[r2SCAN] NaMnS2 (space group Pmn21, No. 31): average Bader charge of Na = 0.86 e, average Bader charge of Mn = 1.34 e, average Bader charge of S = -1.10 e
[r2SCAN+rVV10] Y3BiSb2 (space group P-3m1, No. 164): shear modulus = 39.5 GPa, modulus of elasticity in tension = 98.3 GPa, lateral contraction ratio ν = 0.24, mass density = 6.62 g/cm³, bulk modulus = 64.0 GPa, universal elastic anisotropy (AU) = 1.1
[r2SCAN+rVV10] C14H9ClN2O2S (space group P-1, No. 2): computed direct band gap = 2.26 eV
[r2SCAN] Hf3ZrSn2C2 (space group P3m1, No. 156), 119Sn Mössbauer spectroscopy: average Mössbauer isomer shift (IS) referenced to CaSnO3 or SnO2 = 2.02 mm/s